First-principles data

Crystal; Symmetry; Functional; Remark; net magnetization [Bohr magnetons per atom]
Ni4ZrC2; P42/mnm; r2SCAN meta-GGA; -; 0.00
Ce2C3; I-43d; r2SCAN meta-GGA; -; 0.00
RbNbF6; Cmcm; GGA-PBE; -; 0.00
Cs5Cu4O9; Imm2; r2SCAN meta-GGA; the magnetic order is undecided; 0.06
NiMn3YB; P6/mmm; r2SCAN meta-GGA; -; 1.62
SnRhTa; P63mc; r2SCAN meta-GGA; -; 0.00
HgTi3N; Pm-3m; GGA-PBE; -; 0.16
Ra2Fe2OSe2F2; I4/mmm; r2SCAN meta-GGA; -; 0.00